| Formula | Space group | Case | Method | Remark | Result |
|---|---|---|---|---|---|
| trigonal Al6P3AsSb2 | P3m1, No. 156 | germanium on the aluminum site (GeAl) (site 4 of 6), 1-in-18 replacement | r²SCAN | - | lattice constant a 4.046 Å; lattice constant c 20.09 Å; mean distance from the doped site to its 4 nearest neighbours 2.576 Å; change in volume per atom 0.224 % |
| tetragonal Bi2SnGa2 | I4/mmm, No. 139 | - | HSE12s | - | density of states within about 0.4 eV of the Fermi level 0.473 states/eV per atom |
| MgSnCoF6 | P312 | (11-20) surface, 5.3 Å film | r²SCAN | - | surface energy 0.40 J/m² |
| Sr2Sb2Te | - | (101) thin film, ~12 Å thick, indexed on the ordered crystal's axes, outermost Sb replaced by As | r²SCAN | - | work function 2.49 eV |
| cubic Zn2AuZr | F-43m, No. 216 | - | r²SCAN | - | density of states within about 0.2 eV of the Fermi level 0.342 states/eV per atom; mean Fermi velocity 6.685 10⁵ m/s |
| (010)-oriented orthorhombic HfSr2Te4 surface | Pbam, No. 55 | film thickness 6.6 Å | r²SCAN | - | surface energy 0.52 J/m² |
| (11-20)-oriented rhombohedral Ga2InBAs4 surface | R3m, No. 160 | film thickness 7.8 Å | HSE03 | - | calculated smallest direct gap 1.472 eV |
| tetragonal Al4Ga3P2As5 | I-4m2, No. 119 | silicon on the aluminum site (SiAl) (next to 2 As and 2 P), 1-in-8 replacement | HSE06 | - | calculated widest gap near the Fermi level 1.595 eV; calculated gap between filled and empty levels 0.000 eV |
| (010)-oriented monoclinic Sc2S3 surface | C2/c, No. 15 | film thickness 16.3 Å | r2SCAN+D3(BJ) | - | surface energy 0.71 J/m² |
| orthorhombic In6P2AsSb3 | Pmm2, No. 25 | - | PBEsol+D3(BJ) | - | calculated gap between filled and empty levels 0.000 eV |
| trigonal Ti2Hf2SSe7 | P3m1, No. 156 | - | AM05 | doubtful: it includes the strain energy of another functional's geometry | formation energy -1.22 eV per atom |
| monoclinic TiHfSSe3 | Pm, No. 6 | 2D sheet, 1-layer | N12 | doubtful: it includes the strain energy of another functional's geometry | formation energy -1.19 eV per atom |
| orthorhombic GaPd4La | Cmmm, No. 65 | indium on the gallium site (InGa), 1-in-6 replacement | HSEsol | - | density of states within about 0.4 eV of the Fermi level 0.264 states/eV per atom |
| CdZnGe2As4 | I-4 | - | r²SCAN | - | calculated widest gap near the Fermi level 0.293 eV; calculated gap between filled and empty levels 0.293 eV |
| trigonal VMo2Se2Te4 | P3m1, No. 156 | neutral selenium-on-tellurium antisite (Se_Te) (site 1 of 4), 36-site supercell, all Δμ = 0 relative to the elemental phases | r2SCAN+rVV10 | - | formation energy -0.67 eV |
| tetragonal RhSrGe2Si | I4mm, No. 107 | neutral rhodium self-interstitial (Rh_i), 25-atom host supercell | r²SCAN | - | largest shift of a host atom 0.397 Å |
| IrRh2CoAl4 | R-3m | - | SevenNet-0 (machine-learned potential) | without LO-TO splitting | highest zone-center phonon 289 cm⁻¹ |
| orthorhombic TiNaCsO3 | Cmcm, No. 63 | vanadium on the titanium site, 1-in-8 replacement | DD-RSH-CAM | - | calculated widest gap near the Fermi level 7.189 eV; calculated gap between filled and empty levels 7.189 eV; net spin moment of the cell 1 μB; largest spin moment on one atom 0.832 μB |
| tetragonal AlFeO4 | I4_1md, No. 109 | neutral aluminum vacancy (VAl), 36-atom host supercell | PBEsol | not the ground state; doubtful: the moment doesn't fit the electron count, so bands are partly filled on this k-mesh | net spin moment of the cell 16.11 μB; largest spin moment on one atom 2.012 μB |
| orthorhombic Ti3Ge | Cmcm, No. 63 | - | MACE-MPA-0 (machine-learned potential) | - | lowest optical phonon at the zone centre (negative if imaginary) 108.2 cm⁻¹ |
| TiVSi4 | C2/m | (001) surface, 21.2 Å film | HSE06 | - | density of states within about 0.2 eV of the Fermi level 0.281 states/eV per atom |
| orthorhombic ordered Sn0.5Ge0.5O2 | Cmmm, No. 65 | gallium on the germanium site (GaGe), 1-in-8 replacement | HSE06 | doubtful: it includes the strain energy of another functional's geometry | substitution energy 2.16 eV |
| (11-20)-oriented trigonal GaBNP surface | P3m1, No. 156 | film thickness 7.9 Å | HSE06 | - | mean distance to the nearest neighbour 1.711 Å; distance between the film's outermost nuclei 6.817 Å; shortest distance between two atoms 1.396 Å |
| trigonal SnCo8Sc3 | P3m1, No. 156 | ruthenium on the cobalt site (RuCo) (site 1 of 4), 1-in-24 replacement | r2SCAN+rVV10 | - | density of states within about 0.4 eV of the Fermi level 0.852 states/eV per atom; spin polarisation near the Fermi level -55.38 %; net spin moment of the cell 33.74 μB; largest spin moment on one atom 1.849 μB |
| tetragonal SnAlPt5 | P4/mmm, No. 123 | neutral aluminum vacancy (VAl), 28-atom host supercell | LDA | - | density of states within about 0.4 eV of the Fermi level 0.712 states/eV per atom |
| triclinic ordered Mg0.75Zn0.25Ga | P-1, No. 2 | neutral oxygen at an interstitial site (O_i), 32-site supercell, all Δμ = 0 relative to the elemental phases | HSE06 | doubtful: it includes the strain energy of another functional's geometry | formation energy -3.73 eV |
| monoclinic In4NPAs2 | Pm, No. 6 | cadmium on the indium site (CdIn) (site 1 of 4), 1-in-16 replacement | r²SCAN | - | substitution energy 1.00 eV |
| trigonal Pt2La2SbP | P3m1, No. 156 | neutral antimony vacancy (VSb), 24-site supercell, all Δμ = 0 relative to the elemental phases | PBEsol | - | formation energy 1.98 eV |
| cubic Pd3V | Pm-3m, No. 221 | germanium on the palladium site (Ge_Pd), 1-in-24 replacement | HISS | doubtful | density of states within about 0.4 eV of the Fermi level 0.217 states/eV per atom; net spin moment of the cell 16.26 μB |
| tetragonal VBa2O4 | I4/mmm, No. 139 | - | optPBE-vdW | - | calculated band gap 0.00 eV |
| Sn6SSe5 | C2/m | (010) surface, 12.6 Å film | PET-OMat-S (machine-learned potential) | - | surface energy 0.17 J/m² |
| tetragonal Cu2MoTi5 | I4/mmm, No. 139 | neutral molybdenum vacancy (VMo), 32-site supercell, all Δμ = 0 relative to the elemental phases | PBEsol | - | formation energy 2.73 eV |